DFT results

a-SiO2 (4.1 OH/nm²), reaction O-H* + HfCl4 → O-HfCl3* + HCl at a full inhibitor layer of 1,3-dimethylimidazol-2-ylidene (bound by IMe + H* → C5H9N2*; 0.7 per nm²), 1.45 nm² cell
functional: ωB97M-V//r²SCAN+rVV10
remark: not checked against measurements; one patch of a glass that a learned potential made; the slab has a lower form
ETS − E(separated reactants): -1.61 eV
activation barrier relative to the adsorbed state: 0.91 eV
TS energy on the inhibited surface relative to that on the uninhibited surface, each at its best site: -0.90 eV
reaction energy from the separated reactants to the adsorbed products: -2.04 eV
ΔE, separated reactants → separated products: -1.68 eV

clean Ru(0001), reaction Hf(NMe2)4 → C8H23HfN4* + H* (by C-H scission; Hf(NMe2)4 = tetrakis(dimethylamido)hafnium) at a full inhibitor layer of methoxytrimethylsilane (bound by SiMe3(OMe) → SiC4H11O* + ½ H2; 2.5 per nm²), 1.57 nm² cell
functional: optB88-vdW//r²SCAN+rVV10
remark: not checked against measurements
ETS − E(separated reactants): 0.13 eV
activation barrier relative to the adsorbed state: 1.02 eV
TS energy on the inhibited surface relative to that on the uninhibited surface, each at its best site: 2.86 eV
reaction energy from the separated reactants to the adsorbed products: -0.28 eV